DFT results

rev-vdW-DF2//r2SCAN+rVV10 gives the reaction O-H* + Si(nBu)(OH)3 → O-Si(nBu)(OH)2* + H2O (Si(nBu)(OH)3 = butyltrihydroxysilane) on amorphous SiO2 with 4.1 OH per nm² (1.45 nm² cell) (remark: not checked against measurements; one patch of a glass that a learned potential made; the slab has a lower form) a reaction energy before product desorption, relative to the separated reactants of -1.39 eV, a reaction energy including product desorption, relative to the separated reactants of -0.80 eV, a reaction energy from the separated reactants to the separated products, with the surface annealed of -0.98 eV and an E_des of the gaseous product of 0.59 eV.

r2SCAN+rVV10//rev-vdW-DF2 gives the reaction Ti(CH3CH(CH3)O)(CH3C(CH3)O)* → Ti(CH3CH(CH3)O)* + CH3C(CH3)O* on Si-terminated C49-TiSi2(021) (axes a < c < b) (remark: this method puts whole depositions too far uphill; the surface itself rearranges) a reaction energy for separately adsorbed reactants and products of 0.72 eV.

optB88-vdW//r2SCAN+rVV10 predicts that the reaction Si-H* + MoOCl4 → Si-(MoOCl4·H)* on Si(100)-(2×1):H with one H per dimer atom (lateral cell area: 1.18 nm²) (remark: not checked against measurements) has a reaction energy before product desorption, relative to the separated reactants of -0.57 eV.

optB88-vdW//rev-vdW-DF2 predicts that the formation of MoF5* and HF* from MoF6* and H* on Si-terminated MoSi2(10-11) (hexagonal phase) (remark: this method puts whole depositions too far uphill; the surface itself rearranges) has a reaction energy for separately adsorbed reactants and products of 0.69 eV.

RPBE//rev-vdW-DF2 gives *HCHO → *HCO + *H on theta-CuAl2(001) (Al-terminated) (remark: not checked against measurements) a reaction energy for separately adsorbed reactants and products of 0.61 eV.

r2SCAN+rVV10//rev-vdW-DF2 gives the decomposition of chemisorbed or physisorbed CH3CHCH to surface-bound CH2CHCH and H on Al/Ni-terminated NiAl(110) (remark: not checked against measurements) a reaction energy for separately adsorbed reactants and products of 0.14 eV.

RPBE//rev-vdW-DF2 gives Mo(NH)Br3* + H* → Mo(NH)Br2* + HBr* on the Mo/N-terminated β-Mo2N(001) surface (remark: this method puts whole depositions too far uphill; the program warned about an electronic state) a reaction energy for separately adsorbed reactants and products of 2.08 eV.

rev-vdW-DF2//r2SCAN+rVV10 predicts that the etch step *Mo + *O → MoO(g) (the Mo is an adatom, and takes O from the terrace) on (110) surface of molybdenum carrying 0.9 O per nm² on the terrace (lateral cell area of 1.12 nm²) (remark: not checked against measurements) has a surface reaction energy before product desorption of 0.43 eV.

optB88-vdW//r2SCAN+rVV10 predicts that the reaction [C4H9S]* + Ru(tmm)(CO)3 → [C4H9S]Ru(tmm)(CO)2* + CO (Ru(tmm)(CO)3 = tricarbonyl(trimethylenemethane)ruthenium) at a full inhibitor layer of butanethiol (bound by BuSH → C4H9S* + ½ H2; 5.7 per nm²), less one molecule per cell, on clean (0001) facet of Ru (lateral cell area: 1.57 nm²) (remark: not checked against measurements; other bonds change too) has a reaction energy including product desorption, relative to the separated reactants of 0.38 eV.

HSE06-D3(BJ)//r2SCAN+rVV10 predicts that the reaction C (adatom) + Ge (top layer) → C (top layer) + Ge (adatom) (an adatom's exchange into the top layer) on clean Ge(001)-(2×1) surface (2.56 nm² slab cell) (remark: not checked against measurements) has an energy of reaction of -0.83 eV.

optB88-vdW//r2SCAN+rVV10 predicts that the reaction [C4H9O3P]H* + Ru(EtCp)2 → [C4H9O3P]Ru(EtCp)* + EtCpH (Ru(EtCp)2 = bis(ethylcyclopentadienyl)ruthenium) at a full inhibitor layer of butylphosphonic acid (bound by BuPO3H2 + OH* → PC4H10O3* + H2O; 3.3 per nm²), less one molecule per cell, on a-HfO2 (6.7 OH/nm²) (lateral cell area: 1.19 nm²) (remark: not checked against measurements; one patch of a glass that a learned potential made) has a reaction energy before product desorption, relative to the separated reactants of 0.28 eV and a reaction energy including product desorption, relative to the separated reactants of 1.18 eV.

r2SCAN+rVV10 predicts that the etch step *ReO + *O → ReO2(g) (the Re is an adatom, and takes O from the terrace) on (0001) surface of rhenium carrying 1.0 O per nm² on the terrace (lateral cell area of 1.05 nm²) (remark: not checked against measurements) has a surface reaction energy before product desorption of 0.35 eV and an E_rxn to the adsorbed product (lowest-energy configuration found) of -0.16 eV.

PBE0-D3(BJ) on r2SCAN+rVV10 geometries gives the reaction B-C + H2 → B-H + H-C of one molecule with one B-C bond in amorphous Si28B24N54C8H10 cell representing SiBCN with 8 at.% H (one typical scissile bond (1.57 Å), attack at B bearing 2 N and 1 C, leaving-group C attached to 2 B and 2 Si at 108°, 113° and 114° to the scissile bond) (remark: the same calculation in r2SCAN+rVV10 missed its lab check on reaction energies; the glass is a bond-switching model; this glass's gap and easiest reactions may be those of defects) a product-state energy with the free molecule plus empty glass as the zero of energy (negative = more stable) of -0.12 eV.

optB88-vdW//rev-vdW-DF2 gives the splitting of adsorbed Al(CH3CH(CH3)O)(CH3) into surface-bound Al(CH3CH(CH3)O) and CH3 fragments on the aluminum-terminated (110) face of Al3Ti (remark: this method puts whole depositions too far uphill) a reaction energy for separately adsorbed reactants and products of 1.02 eV.

optB88-vdW//r2SCAN+rVV10 gives the reaction [C2H5O]* + HfCl4 → Cl* + [C2H5O]HfCl3 at a full inhibitor layer of ethanol (bound by EtOH + OH* → C2H5O* + H2O; 4.7 per nm²) on a-Ta2O5 (4.7 OH/nm²) (lateral cell area: 1.27 nm²) (remark: not checked against measurements; in the adsorbed product the ligand only bridges to the surface; one patch of a glass that a learned potential made; the slab has a lower form) a reaction energy before product desorption, relative to the separated reactants of -1.25 eV.

r2SCAN+rVV10//rev-vdW-DF2 predicts that dissociation of adsorbed CH2CCH into CHCCH* and H* on Al-terminated RuAl(100) (remark: not checked against measurements) has a reaction energy for separately adsorbed reactants and products of 0.86 eV.